According to PBEsol, Pd substituting for Ni (site 1 of 5) in TaNi14Ga [P4/mmm] (1 in 28) has a density of states within about 0.4 eV of the Fermi level of 1.366 states/eV per atom, a spin polarisation near the Fermi level of -32.69 %, a net spin moment of the cell of 8.149 μB and a largest spin moment on one atom of 0.644 μB.

According to r2SCAN, VB3 [No. 12] has a density of states within about 0.4 eV of the Fermi level of 0.172 states/eV per atom.

According to SOGGA11, PtSTe [No. 12] has a density of states within about 0.4 eV of the Fermi level of 0.331 states/eV per atom.

According to PBEsol, MnNi3Te3Se [No. 160] has a density of states within about 0.4 eV of the Fermi level of 0.686 states/eV per atom.

According to PBEsol, Re substituting for Al in NiAs-type AlP [P63/mmc] (1 in 24) has a density of states within about 0.4 eV of the Fermi level of 0.246 states/eV per atom.

According to r2SCAN, phosphorus-site arsenic in CaRuFeP2 [No. 119] (1 in 10) has a density of states within about 0.4 eV of the Fermi level of 0.392 states/eV per atom.

At the OFR2 level, a neutral H interstitial in Ti4MoC4N [R-3m] (40-atom cell) shows a density of states within about 0.4 eV of the Fermi level of 0.288 states/eV per atom.

At the HSE06 level, Ag substituting for Sb in Hf4SbAs2P [P-6m2] (1 in 4) shows a density of states within about 0.4 eV of the Fermi level of 0.279 states/eV per atom.

According to TASK, a neutral bismuth-on-tin antisite (site 1 of 2) in Pd12Sn3Bi [No. 123] (32-atom cell) has a density of states within about 0.4 eV of the Fermi level of 0.336 states/eV per atom.

According to HSE06, the neutral rhodium vacancy (11-fold site) in HfRh6Ge3P [No. 187] (33-atom cell) has a density of states within about 0.4 eV of the Fermi level of 0.311 states/eV per atom.

According to MS-PBEl, the neutral iridium vacancy in MgIrZn2O6 [No. 146] (40-atom cell) has a density of states within about 0.4 eV of the Fermi level of 0.481 states/eV per atom.

According to r2SCAN, the neutral calcium vacancy in CaY6Se8 [No. 225] (60-atom cell) (remark: doubtful) has a density of states within about 0.4 eV of the Fermi level of 0.369 states/eV per atom.

At the r2SCAN+rVV10 level, a neutral oxygen interstitial defect in VPt6Pd [No. 123] (32-atom cell) shows a density of states within about 0.4 eV of the Fermi level of 0.987 states/eV per atom.

According to r2SCAN+SOC, the neutral nitrogen vacancy in Zr4InGeN2 [No. 187] (32-atom cell) has a density of states within about 0.4 eV of the Fermi level of 0.478 states/eV per atom.

According to AM05, titanium-site hafnium in MgTiCu4 [No. 216] (1 in 4) has a density of states within about 0.4 eV of the Fermi level of 0.629 states/eV per atom.

According to r2SCAN, Hf3Zr2CN4 [No. 107] has a density of states within about 0.4 eV of the Fermi level of 0.262 states/eV per atom.

According to r2SCAN+rVV10, Lu2Ru2O7 [No. 227] has a density of states within about 0.4 eV of the Fermi level of 0.227 states/eV per atom, a spin polarisation near the Fermi level of -96.31 % and a largest spin moment on one atom of 1.356 μB.

At the HSE06 level, hafnium-site scandium in Hf2Ti2Al3 [No. 65] (1 in 8) shows a density of states within about 0.4 eV of the Fermi level of 0.458 states/eV per atom.

At the HSE03 level, a neutral Cu vacancy in ZrCu4Zn [F-43m] (24-atom cell) shows a density of states within about 0.4 eV of the Fermi level of 0.320 states/eV per atom.

According to HSE06, Co substituting for Ni in ScNi6Si6 [P-31m] (1 in 18) has a density of states within about 0.4 eV of the Fermi level of 0.331 states/eV per atom.

According to r2SCAN, iridium-site manganese (4-fold site) in La2AgIr3Ge4 [No. 21] (1 in 9) has a density of states within about 0.4 eV of the Fermi level of 0.538 states/eV per atom, a spin polarisation near the Fermi level of -2.08 %, a net spin moment of the cell of 4.015 μB and a largest spin moment on one atom of 4.206 μB.

At the TASK level, the neutral gallium vacancy (12-fold site) in BaNi4Ga6 [No. 187] (33-atom cell) shows a density of states within about 0.4 eV of the Fermi level of 0.429 states/eV per atom.

According to r2SCAN+SOC, Pt14BiSi20 [No. 1] (far pair) has a density of states within about 0.4 eV of the Fermi level of 0.251 states/eV per atom.

At the HSEsol level, the neutral zinc vacancy in ScZnGa5 [No. 123] (28-atom cell) shows a density of states within about 0.4 eV of the Fermi level of 0.299 states/eV per atom.

According to SG4, hafnium-site niobium in Hf2NiAl3 [No. 166] (1 in 8) has a density of states within about 0.4 eV of the Fermi level of 0.787 states/eV per atom.

At the r2SCAN level, the neutral copper vacancy (6-fold site) in Zr2Cu2P3 [No. 2] (28-atom cell) shows a density of states within about 0.4 eV of the Fermi level of 0.333 states/eV per atom.

At the PBEsol level, zinc-site sodium in CuZn [No. 166] (under +1.5% of biaxial strain in the (111) plane, 1 in 16) shows a density of states within about 0.4 eV of the Fermi level of 0.250 states/eV per atom.

At the AM05 level, aluminum-site gallium in Rh2CuAl [No. 123] (1 in 8) shows a density of states within about 0.4 eV of the Fermi level of 0.846 states/eV per atom.

According to r2SCAN, the neutral iridium vacancy (4-fold site) in NpIr2Si2 [No. 129] (40-atom cell) (remark: not the ground state) has a density of states within about 0.4 eV of the Fermi level of 0.718 states/eV per atom, a spin polarisation near the Fermi level of 37.52 %, a net spin moment of the cell of 28.8 μB and a largest spin moment on one atom of 3.614 μB.

According to r2SCAN, the neutral silver vacancy (site 2 of 2) in Ag4Al3 [No. 146] (28-atom cell) has a density of states within about 0.4 eV of the Fermi level of 0.287 states/eV per atom.

At the HSE12s level, Sb substituting for Sn in Sc6AlSn [P4/mmm] (1 in 4) shows a density of states within about 0.4 eV of the Fermi level of 1.275 states/eV per atom.

According to SG4, W substituting for Nb (next to 2 Au and 12 Nb) in Nb3Au2 [I4/mmm] (16.7% W) has a density of states within about 0.4 eV of the Fermi level of 0.600 states/eV per atom.